First-principles data

With r²SCAN, we obtain for a Si-for-Zr substitution in monoclinic zirconia (space group P21/c) (total magnetic moment 0 μB for q = 0 and 1 μB for q = -1, metastable configuration at q = 0) (remark: such values missed their lab check) a reorganisation energy λ for q = 0, starting at the q = -1 equilibrium geometry of 1.86 eV, a Huang-Rhys parameter for charge state 0, from the relaxed geometry of charge state -1 of 40, an effective harmonic phonon energy of the q = 0 potential energy curve in the 0/-1 configuration coordinate diagram of 43 meV and an effective harmonic phonon energy of the q = -1 potential energy curve in the 0/-1 configuration coordinate diagram of 25 meV.
With harmonic transition-state theory on optB88-vdW//rev-vdW-DF2, we obtain for the reaction Ru(CH2CHCHCH2)(PhEt)* → Ru(CH2CHCHCH)(PhEt)* + H* on Ru(0001) precovered with 7.5 H per nm² (1.59 nm² cell, PhEt: ethylbenzene) (remark: the same calculation in rev-vdW-DF2 missed its lab check on clean surfaces' barriers; the barrier may be far too high, as the path may not begin at the reactant's lowest pose; may be too fast, as any rise to the separated fragments isn't counted) a log10(kf/s⁻¹) at 200 °C of 5.0, a log10(kf/s⁻¹) at 300 °C of 6.3, a log10(kf/s⁻¹) at 400 °C of 7.3 and a decadic logarithm of the reactive sticking coefficient at 300 °C in the absence of blocking by the layer of 0.0.
With ωB97M-V with measured sublimation enthalpies and rev-vdW-DF2's formation energy of the solid, we obtain for the reaction Ru(acac)2(CO)2(g) + 8 AlH3(N(CH3)3)(g) → RuAl6(s) + 2 AlH2(acac)(g) + 8 N(CH3)3(g) + 2 CO(g) + 10 H2(g) (acac: acetylacetonate) (remark: this method missed its lab check) a ΔH_rxn(298 K) of -2.80 eV.
With RPBE, we obtain for aluminum (space group Fm-3m) (uniaxial strain εzz, z ⊥ (100), εxx = εyy = εxy = 0) (remark: past the first instability in r2SCAN) a tensile Cauchy stress σ at a strain of 24% of 11.1 GPa, a tensile Cauchy stress σ at a strain of 27% of 11.5 GPa, a tensile Cauchy stress σ at a strain of 30% of 11.7 GPa, a tensile Cauchy stress σ at a strain of 33% of 11.8 GPa, a tensile Cauchy stress σ at a strain of 36% of 11.7 GPa and a tensile Cauchy stress σ at a strain of 39% of 11.5 GPa.
Calculations on a complex of a F-for-C substitution and a P-for-Si substitution in 4H-silicon carbide (space group P63mc) (4H polytype, charge +1, spin 1/2, on the hexagonal site of Si and the quasi-cubic site of C, about C1 symmetry, nucleus: C with 4 Si at 1.88 to 1.89 Å, 1.88 Å from the atom with the most spin) with r2SCAN on HSE06 geometries (remark: in a test radical the isotropic part was over 25% off the all-electron value) yield an A_iso(¹³C) of 11.7 MHz and a dipolar ¹³C hyperfine coupling constant T (A∥ = a_iso + 2T) of 3.30 MHz.
Calculations on the reaction [C5H7O2]* + Ru(tmm)(CO)3 → [C5H7O2]Ru(tmm)(CO)2* + CO (Ru(tmm)(CO)3 = tricarbonyl(trimethylenemethane)ruthenium) at a full inhibitor layer of acetylacetone (enol) (bound by Hacac + NH2* → C5H7O2* + NH3; 3.4 per nm²) on amorphous Si3N4 film surface with NH2 and NH site densities of 4.3 and 4.3 nm⁻², respectively (A = 1.16 nm², P = 10 Pa) with transition-state theory on HSE06-D3(BJ)//r2SCAN+rVV10 (remark: not checked against measurements; from a constrained structure, not a true saddle; its edge-sharing tetrahedra may be unusually reactive; one patch of a glass that a learned potential made; the slab has a lower form; with estimated vibrations) yield a log10(r_net / s⁻¹) per site at 150 °C, competing reactions neglected of -18.6, a log10(r_net / s⁻¹) per site at 250 °C, competing reactions neglected of -15.1 and a log10(r_net / s⁻¹) per site at 350 °C, competing reactions neglected of -12.7.
With harmonic transition-state theory on rev-vdW-DF2, we obtain for MoOCl2_ads → MoCl2_ads + O_ads on silicon-terminated tetragonal MoSi2(112) (remark: this method missed its lab check on barriers) a log10(kf/s⁻¹) at 200 °C of 9.9, a log10(kf/s⁻¹) at 300 °C of 10.4, a log10(kf/s⁻¹) at 400 °C of 10.7 and a log₁₀(k_−1/s⁻¹), reverse step, per site with θ = 1 for each reacting adsorbate, T = 300 °C of 5.2.
Calculations on XeF2 adsorbed on a free monolayer of MoS2 (coverage 0.72 per nm², intact) with r2SCAN+rVV10 (remark: not checked against measurements) yield a binding energy to the surface (negative if bound) of -0.27 eV.
With ωB97M-V//ωB97X-D3(BJ), we obtain for the gas-phase dissociation BH(OMe)2⁺ → B(OMe)2 + H⁺ (remark: not checked against measurements) an E_diss at 0 K of 7.83 eV.
With ωB97M-V without VV10//ωB97X-D3(BJ), we obtain for gaseous BiF5 (name: bismuth pentafluoride) a molecular dipole moment of 0.00 D.
Calculations on interstitial Zn in hexagonal La2O3 (space group P-3m1) with r2SCAN with HSE06 band edges (remark: a lower state may be missing; a further charge may be stable) yield a highest stable charge state of 2 e.
Calculations on the polar Pca2₁ phase of HfO2 with 3.12 cat.% Sc and 3.12 cat.% Ta (fully relaxed (zero stress), one Hf30ScTaO64 SQS realization, single ferroelectric domain, Voigt axes 1 ∥ long lattice vector and 3 ∥ P counted from fluorite) with HSE06 (remark: not checked against measurements) yield an elastic stiffness coefficient c44 (Voigt notation) of 99 GPa, an elastic stiffness coefficient c55 (Voigt notation) of 91 GPa and an elastic stiffness coefficient c66 (Voigt notation) of 135 GPa.
Calculations on the reaction HCHO* → CH2* + O* on Si-terminated ZrSi2(021) (axes c < a < b) with r2SCAN+rVV10//rev-vdW-DF2 (remark: not checked against measurements) yield a ΔE of reaction with adsorbates at infinite separation of -1.53 eV.
With HSE06 + Boltzmann transport with a constant mean free path, we obtain for ScZn2 (space group P63/mmc) (r2SCAN structure) (remark: the same calculation in r2SCAN missed its lab check) an effective carrier density derived from the magnitude of the averaged Hall coefficient at 295 K of 4.00 ×10²² cm⁻³ and a 295 K Hall mobility per nm of MFP of 0.936 cm2/V·s.
With r2SCAN+rVV10, we obtain for adsorption structure of CO on bare, non-hydroxylated α-Al2O3(0001) (molecular adsorption, coverage 0.73 nm⁻²) a binding energy to the surface (negative if bound) of -0.75 eV.
Calculations on hydroxylated MgO(111) (13.1 bridging OH/nm²) after OH → Cl exchange at 13.1 sites per nm² (in-plane supercell area: 0.92 nm2) with r2SCAN+rVV10 (remark: a rebuilt layer, which a real surface needn't reach) yield an average Bader atomic charge before the modification, for lifted surface Mg bonded to 4 of the added Cl of 1.75 e and a mean net Bader charge after modification, lifted surface Mg atoms bonded to 4 added Cl atoms of 1.73 e.
Calculations on V single atom on pristine 1T-phase ZrS2 monolayer, free-standing with r2SCAN+rVV10 (remark: this method missed its lab check; may not be converged) yield an E_sheet + E_free atom − E_sheet+atom at the most stable site of 3.76 eV, a relative energy of the permeation transition state (reference: isolated atom) of -1.18 eV, an energy at the most stable site relative to bulk V of 1.15 eV and an energy of the penetration transition state referenced to bulk V of 3.73 eV.
With transition-state theory with Eckart tunneling on PBE0-D3(BJ)//ωB97X-D3(BJ), we obtain for the gas-phase ligand exchange Cu(dmap)2 + Si2H6 → CuH(dmap) + CH3N(CH3)CH2CH(CH3)OSiH2SiH3 (dmap: 1-dimethylamino-2-propoxide) (remark: not checked against measurements) a common logarithm of the high-pressure limiting rate coefficient in cm³ molecule⁻¹ s⁻¹ at 100 °C of -17.0, a common logarithm of the high-pressure limiting rate coefficient in cm³ molecule⁻¹ s⁻¹ at 200 °C of -16.6, a common logarithm of the high-pressure limiting rate coefficient in cm³ molecule⁻¹ s⁻¹ at 300 °C of -16.3 and a common logarithm of the high-pressure limiting rate coefficient in cm³ molecule⁻¹ s⁻¹ at 400 °C of -16.1.
Calculations on an O atom (bonded to 1 In, 1 Ga and 1 Zn; 3.54 Å from the defect) at an O vacancy holding one H (charge -1; as H on metal; the missing O was bonded to 2 In and 1 Ga; nearest metals Ga at 1.6 Å, In at 1.9 Å, In at 2.3 Å, In at 3.2 Å and Zn at 3.3 Å) in amorphous multicomponent oxide with In, Ga and Zn cations in a mole ratio of 1:2:1 with LAK on r2SCAN geometries (remark: such values missed their lab check; a learned potential made the glass; metals trap two of the electrons, and in HSE06 such forms are almost never as stable as charge +1) yield a ¹⁷O quadrupole coupling constant (C_Q) of 4.58 MHz.
With r²SCAN, we obtain for a Mo-for-Ti substitution in titanium disilicide (space group Fddd) (lattice parameters ordered a < b < c) (remark: not checked against measurements) a formation energy relative to the most stable Mo site in the extreme Ti-rich limit, where a native defect has zero formation energy of 0.00 eV, a formation energy relative to the most stable Mo site in the extreme Si-rich limit, where a native defect has zero formation energy of 0.00 eV and a defect formation energy relative to the lowest-energy Mo site, with chemical potentials halfway between their extremes of 0.00 eV.
Calculations on the gas-phase dissociation ZnEt(NH2) → ZnEt + NH2 with r2SCAN-D4//ωB97X-D3(BJ) (remark: not checked against measurements) yield a BDE(0 K) of 3.38 eV.
Calculations on an O atom (bonded to 4 Zn; 3.34 Å from the defect) (the higher in shift of 2 such) at an O vacancy (charge 0; the missing O was bonded to 1 In and 3 Zn; nearest metals Zn at 1.7 Å, Zn at 1.8 Å, In at 2.0 Å, Zn at 2.4 Å and In at 3.3 Å) in amorphous ternary oxide containing indium and zinc in a mole ratio of 1 to 3 with r²SCAN (remark: not checked against measurements; a learned potential made the glass; with the core hole its sign may differ) yield an initial-state ΔBE(O 1s) vs. the O mean in the defect-free film of -0.07 eV and a defect-induced initial-state shift in the O 1s binding energy of the same atom of -0.07 eV.
Calculations on the reaction CH3O* → HCHO* + H* on Ni/Si-terminated NiSi(111) with optB88-vdW//rev-vdW-DF2 (remark: the same calculation in rev-vdW-DF2 missed its lab check) yield an energy barrier for the surface reaction from the adsorbed initial state of 1.66 eV.
Calculations on polar o-ZrO2 with 3.12% of the cations replaced by Ba and 1.56% of the O sites left vacant as compensation ((111)-oriented film at +2% biaxial strain, single Zr31BaO63 special quasirandom structure, lowest unconstrained polarization-switching path found for 32 formula units) with r2SCAN+rVV10 (remark: not checked against measurements) yield an energy barrier to polarisation reversal, ΔEb of 32.3 meV per formula unit.